DFT results

According to PBE0@PBE, orthorhombic ordered Ge0.5Si0.5O2 in Cmmm has a computed Eg (direct) of 6.011 eV.